## Fm-3m Ag(100) on Fm-3m NdN(100)
r2SCAN+rVV10 with HSE06 band edges results
remark: this method failed a lab check: a barrier's change between two metals on one substrate; 4f levels left out
electron barrier: -0.313 eV
hole barrier: 0.808 eV

## Ir(110) deposited on CdCl2(0001)
r2SCAN+rVV10 with HSE06 band edges results
remark: this method failed a lab check: a barrier's change between two metals on one substrate
electron barrier: 0.335 eV
hole barrier: 4.53 eV

## Cu(001)/Mg-terminated cubic perovskite-type KMgF3(001)
r2SCAN+rVV10 with HSE06 band edges results
electron barrier: 4.52 eV

## bcc W(111) deposited on Th3N4(0001)
r2SCAN+rVV10 with HSE06 band edges results
remark: this method failed a lab check: a barrier's change between two metals on one substrate
electron barrier: 0.455 eV
hole barrier: 1.78 eV

## δ-NbN(100) deposited on LaAsTe(001)
r2SCAN+rVV10 with HSE06 band edges results
remark: this method failed a lab check: a barrier's change between two metals on one substrate
electron barrier: 0.101 eV
hole barrier: 0.354 eV

## BaMoO3(100) deposited on Si(100), fit 3
r2SCAN+rVV10 with HSE06 band edges results
remark: this method failed a lab check: a barrier's change between two metals on one substrate
electron barrier: 0.577 eV
hole barrier: 0.539 eV

## Ti3AlN(100) deposited on CaIn2P2(0001), fit 2
r2SCAN+rVV10 with HSE06 band edges results
remark: this method failed a lab check: a barrier's change between two metals on one substrate
electron barrier: 1.23 eV
hole barrier: -0.0889 eV

## Pd2Si(11-21) deposited on InAs(110)
r2SCAN+rVV10 with HSE06 band edges results
remark: this method failed a lab check: a barrier's change between two metals on one substrate
electron barrier: -0.285 eV
hole barrier: 0.576 eV

## In(101)/rhombohedral trifluoride-type AlF3(10−10)
r2SCAN+rVV10 with HSE06 band edges results
electron barrier: 1.70 eV

## RuAl(110) deposited on AgAlO2(10-10)
r2SCAN+rVV10 with HSE06 band edges results
remark: this method failed a lab check: a barrier's change between two metals on one substrate
electron barrier: 0.852 eV
hole barrier: 2.02 eV

## P-3m1 NiTe2(0001) on P4mm BaTiO3(100)
r2SCAN+rVV10 with HSE06 band edges results
remark: this method failed a lab check: a barrier's change between two metals on one substrate
electron barrier: 0.743 eV
hole barrier: 2.54 eV

## TaSb2(001) deposited on AlInN2(110) [wurtzite (10-10)]
r2SCAN+rVV10 with HSE06 band edges results
remark: this method failed a lab check: a barrier's change between two metals on one substrate
electron barrier: 0.161 eV
hole barrier: 2.35 eV

## NdGa2(10-12) deposited on RbCaF3(100)
r2SCAN+rVV10 with HSE06 band edges results
remark: this method failed a lab check: a barrier's change between two metals on one substrate; 4f levels left out
electron barrier: 1.12 eV
hole barrier: 7.60 eV

## WB2(0001) deposited on YSF(0001)
r2SCAN+rVV10 with HSE06 band edges results
remark: this method failed a lab check: a barrier's change between two metals on one substrate
electron barrier: 0.893 eV
hole barrier: 2.64 eV

## Au(110) deposited on Ge3N4(10-10)
r2SCAN+rVV10 with HSE06 band edges results
remark: this method failed a lab check: a barrier's change between two metals on one substrate
electron barrier: 2.66 eV
hole barrier: 1.16 eV

## HoMg(100) deposited on Y3GaO6(110)
r2SCAN+rVV10 with HSE06 band edges results
remark: this method failed a lab check: a barrier's change between two metals on one substrate; 4f levels left out
electron barrier: 1.19 eV
hole barrier: 4.25 eV

## ZrGe2(010) deposited on Nd2O3(0001)
r2SCAN+rVV10 with HSE06 band edges results
remark: this method failed a lab check: a barrier's change between two metals on one substrate; 4f levels left out
electron barrier: 1.28 eV
hole barrier: 3.99 eV

## Fm-3m Pt(111) on I-42d CdSnP2(110)
r2SCAN+rVV10 with HSE06 band edges results
remark: this method failed a lab check: a barrier's change between two metals on one substrate
electron barrier: 0.245 eV
hole barrier: 0.954 eV

## YNi2(100) deposited on hexagonal GaN(10-10)
r2SCAN+rVV10 with HSE06 band edges results
remark: this method failed a lab check: a barrier's change between two metals on one substrate
electron barrier: 0.988 eV
hole barrier: 2.21 eV

## Cu(111) on HfO2(110) (polar orthorhombic hafnia structure)
r2SCAN+rVV10 with HSE06 band edges results
electron barrier: 2.81 eV

## Pt/InAs(110) stack
r2SCAN with HSE06 band edges results
remark: this method failed a lab check: a barrier's change between two contacts on one III–V crystal; this method failed a lab check: a barrier's change between two nitrides or other such compounds on Si or Ge
electron barrier: -0.312 eV
hole barrier: 0.561 eV

## HfC/CdZnTe2(001) stack
r2SCAN with HSE06 band edges results
remark: this method failed a lab check: a barrier's change between two contacts on one III–V crystal; this method failed a lab check: a barrier's change between two nitrides or other such compounds on Si or Ge
electron barrier: 0.693 eV
hole barrier: 0.784 eV

## Al/Si(111) stack
r2SCAN with HSE06 band edges results
electron barrier: 0.519 eV
hole barrier: 0.600 eV
measured: Al on Si: Schottky barrier for electrons = 0.72 eV (typical value, n-type), Schottky barrier for holes = 0.57 eV (p-type)

## Ti(10-10)/SnS2 monolayer
r2SCAN+rVV10 with HSE06 band edges results
remark: the sheet didn't stay whole; this method failed a lab check: a barrier's change between two contacts, against spectra
electron barrier: 0.0165 eV
hole barrier: 2.45 eV

## Ag(001)/matlockite-type BiOCl(001)
r2SCAN+rVV10 with HSE06 band edges results
electron barrier: -0.115 eV

## NbTe4(110) deposited on Ca2ZnN2(110)
r2SCAN+rVV10 with HSE06 band edges results
remark: this method failed a lab check: a barrier's change between two metals on one substrate
electron barrier: 0.775 eV
hole barrier: 0.824 eV

## V2AlC(0001) deposited on BaGeO3(001)
r2SCAN+rVV10 with HSE06 band edges results
remark: this method failed a lab check: a barrier's change between two metals on one substrate
electron barrier: 1.14 eV
hole barrier: 4.37 eV

## Fd-3m LaRh2(111) on P63/mmc SrIn2P2(0001)
r2SCAN+rVV10 with HSE06 band edges results
remark: this method failed a lab check: a barrier's change between two metals on one substrate
electron barrier: 0.882 eV
hole barrier: 0.121 eV

## Al(110)/α-In2Se3 monolayer (octahedral In down)
r2SCAN+rVV10 with HSE06 band edges results
remark: the sheet didn't stay whole; this method failed a lab check: a barrier's change between two contacts, against spectra
electron barrier: -0.317 eV
hole barrier: 1.86 eV

## MnAl(201) deposited on Si2N2O(100)
r2SCAN+rVV10 with HSE06 band edges results
remark: this method failed a lab check: a barrier's change between two metals on one substrate
electron barrier: 3.35 eV
hole barrier: 3.30 eV

## Pd(100) deposited on MgGeAs2(110)
r2SCAN+rVV10 with HSE06 band edges results
remark: this method failed a lab check: a barrier's change between two metals on one substrate
electron barrier: 0.686 eV
hole barrier: 0.827 eV

## Gd3Si5/CdSe(10-10) stack
r2SCAN with HSE06 band edges results
remark: this method failed a lab check: a barrier's change between two contacts on one III–V crystal; this method failed a lab check: a barrier's change between two nitrides or other such compounds on Si or Ge; 4f levels left out
electron barrier: -0.323 eV
hole barrier: 1.74 eV